Simulation summary

LAK on r²SCAN geometries run on amorphous indium gallium zinc oxide with an atomic ratio of In:Ga:Zn = 4:2:3, O atom (bonded to 1 Ga and 3 Zn at 1.86 to 2.15 Å), pristine structure from quench run 4 (remark: such values missed their lab check; a learned potential made the glass; the sign means little, as η is near 1) finished: ¹⁷O quadrupole coupling constant (C_Q) = -2.01 MHz
DFT (r2SCAN) run on reduced-density amorphous InGaZnO4 (ρ = 5.53 g cm⁻³), O atom (bonded to 3 In and 1 Zn at 2.15 to 2.29 Å), pristine structure from quench run 1 (remark: such values missed their lab check; a learned potential made the glass) finished: ¹⁷O quadrupole coupling constant (C_Q) = -1.29 MHz, electric-field-gradient (EFG) asymmetry η = 0.82
LAK on r²SCAN geometries run on amorphous In-Ga oxide (In:Ga = 3:1), O atom (bonded to 4 In; to 5 In without the defect; 2.78 Å from the defect) at an O vacancy (charge +2; the missing O was bonded to 3 In; nearest metals In at 2.3 Å, In at 2.4 Å, In at 2.5 Å, In at 2.8 Å and Ga at 3.7 Å) (remark: such values missed their lab check; a learned potential made the glass; the sign means little, as η is near 1) finished: ¹⁷O quadrupole coupling constant (C_Q) = -3.12 MHz
LAK on r²SCAN geometries run on amorphous In-Zn oxide (In:Zn = 1:5), O atom (bonded to 1 In and 3 Zn at 1.84 to 2.54 Å), defect-free, quenched sample 2 (remark: such values missed their lab check; a learned potential made the glass) finished: ¹⁷O quadrupole coupling constant (C_Q) = -2.44 MHz
DFT (r2SCAN) run on amorphous indium gallium zinc oxide with an atomic ratio of In:Ga:Zn = 1:2:1, O atom (bonded to 1 In and 2 Ga; 3.94 Å from the defect) at an O vacancy holding two H (charge 0; as two H on metals; the missing O was bonded to 1 In, 2 Ga and 1 Zn; nearest metals Zn at 1.9 Å, Ga at 2.0 Å, In at 2.2 Å, Ga at 3.0 Å and Ga at 3.2 Å) (remark: such values missed their lab check; a learned potential made the glass; includes a lasting rearrangement of the glass) finished: ¹⁷O quadrupole coupling constant (C_Q) = 5.36 MHz, electric-field-gradient (EFG) asymmetry η = 0.69
HSE06 on r²SCAN geometries run on amorphous In-Ga-Zn oxide (In:Ga:Zn = 1:3:2), O atom (bonded to 3 In and 1 Ga at 1.92 to 2.47 Å), defect-free, quenched sample 1 (remark: such values missed their lab check; a learned potential made the glass) finished: ¹⁷O quadrupole coupling constant (C_Q) = 2.57 MHz
LAK on r²SCAN geometries run on amorphous indium gallium zinc oxide with an atomic ratio of In:Ga:Zn = 3:1:2, O atom (bonded to 2 In and 2 Zn at 2.00 to 2.26 Å), pristine structure from quench run 4 (remark: such values missed their lab check; a learned potential made the glass) finished: ¹⁷O quadrupole coupling constant (C_Q) = 2.36 MHz
HSE06 on r²SCAN geometries run on amorphous indium-zinc oxide (1:3 In:Zn), O atom (bonded to 1 In and 3 Zn; to 1 In and 2 Zn without the defect; 3.38 Å from the defect) at an O vacancy (charge 0; the missing O was bonded to 1 In and 3 Zn; nearest metals Zn at 1.8 Å, Zn at 1.8 Å, Zn at 1.8 Å, In at 2.2 Å and Zn at 3.1 Å) (remark: such values missed their lab check; a learned potential made the glass; includes a lasting rearrangement of the glass) finished: ¹⁷O quadrupole coupling constant (C_Q) = 1.77 MHz